Formula  Space group  System  Functional  Remark  eQV_zz/h for ³⁵Cl [MHz]  Local spin population from Voronoi analysis [electrons]
4H-SiC  P63mc  As on Si's site next to Cl on C's site, 4H polytype, charge -1, spin 1/2, on the hexagonal site of C and the hexagonal site of Si, about C1 symmetry, nucleus: Cl with 2 Si at 2.12 to 2.40 Å, part of the defect, 2.4 Å from the atom with the most spin  PBEsol on HSE06 geometries  -  -22.3  0.018
diamond cubic Si  Fd3̄m  substitutional Cl atom, charge 0, spin 1/2, about C1 symmetry, nucleus: Cl with 1 Si at 2.15 Å, part of the defect, 3.02 Å from the atom with the most spin  PBEsol on HSE06 geometries  may be spin-contaminated  -26.7  0.038
beta-Ga2O3  C2/m  Be on Ga's site next to Cl on O's site, charge +1, spin 1/2, on the Ga site with 4 O at a mean 1.84 Å and the O site with 3 Ga at a mean 1.91 Å, about C1 symmetry, nucleus: Cl with 1 Be at 2.15 Å and 2 Ga at 2.36 to 2.40 Å, part of the defect, 2.89 Å from the atom with the most spin  r2SCAN on HSE06 geometries  -  15.4  0.026
sapphire (Al₂O₃)  -  Ga–Cl defect pair (Ga_Al–Cl_O), charge +2, spin 1/2, about C1 symmetry, nucleus: Cl with 3 Al at 2.14 to 2.27 Å and 1 Ga at 2.33 Å, part of the defect, 2.76 Å from the atom with the most spin  PBEsol on HSE06 geometries  -  13.8  0.009